[vdW-DF-C09] CoCu₄NiAl₆ (P2/m) (remark: doubtful: it includes the strain energy of another functional's geometry): energy relative to the composition-weighted average of Co₅NiAl₆ and Cu₅NiAl₆ in their P2/m forms = -26.55 meV per atom
[vdW-DF-C09] Co₃Cu₂NiAl₆ (Pm) (remark: doubtful: it includes the strain energy of another functional's geometry): energy relative to the composition-weighted average of Co₅NiAl₆ and Cu₅NiAl₆ in their P2/m forms = -13.24 meV per atom